Simulation summary

compound & system & method & remark & log10 of the equilibrium site occupancy (fraction of sites) by the intact molecule at 250 °C, neglecting reactions \\
\hline
W (110), bare & HfCl4 adsorbed on a full inhibitor layer of phenol (bound by phenol → C6H5O* + ½ H2; 2.7 per nm²), 1.48 nm² slab cell, gas phase at 10 Pa & transition-state theory on rev-vdW-DF2//r2SCAN+rVV10 & not checked against measurements; with estimated vibrations & -8.4 \\
(001)-oriented monoclinic HfO$_2$ with an aminated surface of 3.8 NH$_2$ bridges and 3.8 OH bridges per nm² & tetrakis(dimethylamido)hafnium adsorbed, 1.06 nm² slab cell, gas phase at 10 Pa & transition-state theory on r2SCAN+rVV10 & not checked against measurements; crowded by its periodic images; the slab has a lower form & -6.3 \\
bare TiN(100) slab & dicarbonyl(methylcyclopentadienyl)(nitrosyl)molybdenum adsorbed on a full inhibitor layer of butanethiol (bound by BuSH → C4H9S* + ½ H2; 5.6 per nm²), 1.78 nm² slab cell, gas phase at 10 Pa & transition-state theory on rev-vdW-DF2//r2SCAN+rVV10 & not checked against measurements; the reference layer relaxed to a lower form; with estimated vibrations & -11.2 \\